Calculated properties

rev-vdW-DF2//r2SCAN+rVV10 run on MoCl₅ adsorbed on the clean β-Si₃N₄(0001) surface, coverage 0.67 per nm², reacted: split into MoCl3 (on N and Si) and 2 × Cl (on Si), 2 Mo-Cl bonds opened (remark: not checked against measurements; the surface is metastable, as it has a lower form; other products may be lower) finished: ΔE_ads, reactive, from the gas phase (exothermic < 0) = -7.00 eV
r2SCAN+rVV10 run on CoCp(CO)2 adsorbed on W(110), with half a layer of O in threefold hollows (2×1), coverage 0.88 per nm², reacted: split into CoC6H5O (on W) and CO (on W), 1 Co-C bond opened (remark: not checked against measurements; other products may be lower) finished: ΔE_ads, reactive, from the gas phase (exothermic < 0) = -2.16 eV
rev-vdW-DF2//r2SCAN+rVV10 run on SiMe3(NMe2) adsorbed on bare diamond(100), with symmetric dimers (2×1), coverage 0.99 per nm², reacted: split into SiC4H12N (on C) and CH3 (on C), 1 Si-C bond opened (remark: the same calculation in r2SCAN+rVV10 missed its lab check; other products may be lower) finished: ΔE_ads, reactive, from the gas phase (exothermic < 0) = -3.43 eV
ωB97M-V//r2SCAN+rVV10 run on InMe3 adsorbed on bare tetragonal SrTiO3(001), TiO2-ended, coverage 0.83 per nm², reacted: split into InCH3 (on O) and 2 × CH3 (on Ti), 2 In-C bonds opened (remark: not checked against measurements; the real surface's reconstruction is left out) finished: ΔE_ads, reactive, from the gas phase (exothermic < 0) = -2.09 eV
r2SCAN+rVV10 run on SiH₂Cl₂ on AlN(101̄0) with each top-layer Al capped by one F and each top-layer N by one H, coverage 1.08 per nm², reacted: split into SiH2FCl (with F from the surface, unbound) and Cl (on Al), 1 Si-Cl bond opened (remark: not checked against measurements; other products may be lower) finished: ΔE_ads, reactive, from the gas phase (exothermic < 0) = -0.71 eV
RPBE-D3//r2SCAN+rVV10 run on InMe3 adsorbed on fluorinated wurtzite ZnO(0001), with 5.6 bridging F per nm², coverage 0.92 per nm², reacted: split into InC2H6 (on F) and CH3 (on Zn), 1 In-C bond opened (remark: not checked against measurements; the slab has an unscreened polarization field; other products may be lower) finished: ΔE_ads, reactive, from the gas phase (exothermic < 0) = -2.12 eV
rev-vdW-DF2 run on BCl3 adsorbed on bare WC(0001), ending in W, coverage 1.14 per nm², reacted: split into BCl2 (on W) and Cl (on W), 1 B-Cl bond opened (remark: the same calculation in r2SCAN+rVV10 missed its lab check; other products may be lower) finished: ΔE_ads, reactive, from the gas phase (exothermic < 0) = -3.18 eV
RPBE-D3//r2SCAN+rVV10 run on SiMe3(NHSiMe3) adsorbed on bare rutile SnO2(110), coverage 0.78 per nm², reacted: split into SiC3H10N (on O) and SiC3H9 (on O), 1 Si-C and 1 Si-N bonds opened and 1 C-N bond formed (remark: not checked against measurements; electrons probably enter the slab's conduction band, so it's sensitive to the cell and method; depends on the slab's thickness; other products may be lower) finished: ΔE_ads, reactive, from the gas phase (exothermic < 0) = -2.94 eV
rev-vdW-DF2//r2SCAN+rVV10 run on HBr adsorbate on Si(111) with a complete Si–OH termination layer, coverage 0.87 per nm², reacted: split into Br (unbound) and H (on O), 1 Br-H bond opened (remark: not checked against measurements; an idealized termination; other products may be lower) finished: ΔE_ads, reactive, from the gas phase (exothermic < 0) = -0.61 eV
ωB97M-V//r2SCAN+rVV10 run on CO adsorbed on bare Ge(111), with adatoms and rest atoms (2×2), coverage 0.60 per nm², reacted: its C on 2 Ge, inserted into a surface bond, and in the surface 1 Ge-Ge bond opened (remark: the same calculation in r2SCAN+rVV10 missed its lab check; other products may be lower) finished: ΔE_ads, reactive, from the gas phase (exothermic < 0) = -0.10 eV
rev-vdW-DF2//r2SCAN+rVV10 run on CF₂ adsorbate on GaN(0001) with H atop three out of four surface Ga atoms, coverage 0.95 per nm², reacted: CHF2 (with H from the surface, on Ga) (remark: not checked against measurements; the slab has an unscreened polarization field; other products may be lower) finished: ΔE_ads, reactive, from the gas phase (exothermic < 0) = -2.62 eV
ωB97M-V//r2SCAN+rVV10 run on ZnEt2 adsorbed on fluorinated α-Al2O3(1-102), with 8.2 terminal F and 8.2 bridging F per nm², coverage 0.82 per nm², reacted: split into ZnC2H5 (on F) and C2H5 (on Al), 1 Zn-C bond opened (remark: not checked against measurements; the surface is metastable, as it has a lower form; other products may be lower) finished: ΔE_ads, reactive, from the gas phase (exothermic < 0) = -2.50 eV